When a Te-on-Br substitution (5-fold site) in CsBeBr3 (C2/m, no. 12) (sublattice concentration 1/24) is calculated with DFT-r2SCAN, the substitution energy is 2.88 eV.

When a vanadium-on-Te substitution in tellurium dioxide (TeO2) (C2/c, no. 15) (sublattice concentration 1/8) is calculated with rVV10, the substitution energy is -3.18 eV.

We ran vdW-DF2 on Zn substituting for Al in delafossite AgAlO2 (R-3m) (1 in 7) (remark: doubtful: it includes the strain energy of another functional's geometry) and found that its substitution energy is 5.74 eV.

When Ti substituting for Pd (site 2 of 2) in TiAl3-type Pd3In (I4/mmm) (1 in 24) is calculated with DFT (LDA) (remark: doubtful: it includes the strain energy of another functional's geometry), the substitution energy is -0.60 eV.

When an Ir-on-Pt substitution (7-fold site) in SrPt3Si2 (P6_3/mmc, no. 194) (sublattice concentration 1/18) is calculated with DFT-r2SCAN, the substitution energy is 0.42 eV.

When a F substitutional (site 2 of 3) in open-framework silicon (Si24) (Cmcm, no. 63) (sublattice concentration 1/36) is calculated with DFT-PBEsol, the substitution energy is -1.12 eV.

When Sn substituting for Ga in MoMnFeGa (F-43m) (1 in 8) is calculated with MACE-MPA-0 (machine-learned potential), the substitution energy is 1.00 eV.

When Au substituting for Pt in fluorite-type PtSn2 (Fm-3m) (1 in 8) is calculated with BEEF-vdW, the substitution energy is 1.05 eV.

When an I-on-Se substitution in Fr3TeSe (P3, no. 143) (sublattice concentration 1/6) is calculated with DFT-HSE06 (remark: doubtful: a missing or small moment may come from starting with too little spin, or none), the substitution energy is 0.12 eV.

We ran r²SCAN+D3(BJ)+SOC on an Ag-on-Zn substitution (site 2 of 2) in β-zinc diphosphide (sublattice concentration 1/16) (remark: doubtful) and found that its substitution energy is 1.35 eV.

When Sb substituting for Se (site 2 of 5) in Cd8S3Se5 (P3m1) (1 in 15) is calculated with r²SCAN+rVV10, the substitution energy is 2.54 eV.

When a Bi-on-Te substitution in ordered WSe1.5Te0.5 (Pmm2, no. 25) (sublattice concentration 1/4) is calculated with DFT (LDA) (remark: doubtful: it includes the strain energy of another functional's geometry), the substitution energy is 1.57 eV.

When a Ge-on-Al substitution in Ga2AlAsSb2 (Cm, no. 8) (sublattice concentration 1/6) is calculated with DFT-PBEsol (remark: doubtful), the substitution energy is 0.86 eV.

We ran DFT-PBEsol on Pd substituting for Ag in Ag4Al (C2/m) (1 in 24) and found that its substitution energy is -0.72 eV.

When a P-on-Te substitution (site 6 of 7) in Zr3TiSeTe7 (P3m1, no. 156) (sublattice concentration 1/21) is calculated with rVV10, the substitution energy is 0.52 eV.

We ran PET-OMat-S (machine-learned potential) on a Ta-on-Hf substitution in a sheet of HfSHBr (sublattice concentration 1/9) and found that its substitution energy is 2.10 eV.

When a S-on-O substitution in double perovskite Ba2MgMoO6 (sublattice concentration 1/24) is calculated with DFT-HSE06 (remark: doubtful: it includes the strain energy of another functional's geometry), the substitution energy is 4.02 eV.

We ran DFT (LDA) on a Cl-on-S substitution in Ag2Bi2O2SSe (P4mm, no. 99) (sublattice concentration 1/4) (remark: doubtful: it includes the strain energy of another functional's geometry) and found that its substitution energy is -0.05 eV.

We ran SevenNet-l3i5 (machine-learned potential) on an As-on-Si substitution (4-fold site) in Ba2MgAu4Si3 (P-4m2, no. 115) (sublattice concentration 1/12) and found that its substitution energy is -0.49 eV.

We ran r²SCAN+SOC on an Al-on-Si substitution (5-fold site) in SrNiSi3 (I4mm, no. 107) (sublattice concentration 1/27) and found that its substitution energy is 0.25 eV.

We ran DFT-PBEsol on a Hf-on-Rh substitution in RhPd2 (I4/mmm, no. 139) (sublattice concentration 1/9) and found that its substitution energy is -3.88 eV.

When Y substituting for La in LaRh2P2 (Cmme) (1 in 6) is calculated with r²SCAN+SOC, the substitution energy is 0.25 eV.

We ran DFT-PBEsol on Al substituting for Zn in Zn4SnGeO8 (I-4m2) (1 in 8) and found that its substitution energy is -3.11 eV.

We ran r²SCAN+D3(BJ) on Cu substituting for Ge in chalcopyrite CdGeAs2 (I-42d) (1 in 8) and found that its substitution energy is 1.65 eV.